Calculated properties

BiTe3Y (space group Fddd) by hybrid DFT (HSE06) -> calculated band gap 1.9 eV
Be3P2 (space group Ibam) by r²SCANh -> calculated band gap 1.8 eV
F8SiV (space group Pmna) by r²SCAN+U+rVV10 -> calculated band gap 2.0 eV
ordered AgCdGa0.5Al0.5Te1.5Se1.5 (space group P1) by DFT (r2SCAN) -> calculated band gap 0.9 eV
Ag3Ba6Te14Tl (space group P6_3/mcm) by hybrid DFT (HSE06) -> calculated band gap 1.3 eV
ZnTiO3 (space group P1) by r²SCANh -> calculated band gap 3.9 eV; vs experimental value: ZnTiO3 (R-3): band gap = 3.06 eV
Sr17LaCoTi6Ge2O36 (space group I4mm) by hybrid DFT (HSE06) -> calculated band gap 2.6 eV
ordered K0.75Na0.25NbO2F2 (space group P2_1/m) by r²SCANh -> calculated band gap 3.9 eV
RaAs2O6 (space group C2) by r²SCAN+rVV10 -> calculated band gap 3.3 eV
HgMg2Te3 (space group Cc) by r²SCAN+rVV10 -> calculated band gap 1.7 eV
MoSi2-type Al2Os by hybrid DFT (HSE06) -> calculated band gap 1.0 eV
Hf2TiS6 (space group C2/m) by an optimally tuned hybrid with spin-orbit coupling -> calculated band gap 1.3 eV
Cu2Te3Zr (space group C2/m) by r²SCAN+rVV10 -> calculated band gap 0.0 eV
LaCrO3 (space group Pnma) by hybrid DFT (HSE06) -> calculated band gap 4.4 eV; vs experimental value: band gap = 3.21 eV (powder)
Al3BBe2S8 (space group P-4) by hybrid DFT (HSE06) -> calculated band gap 3.7 eV
NF3 (space group I-43m) by hybrid DFT (HSE06) -> calculated band gap 8.7 eV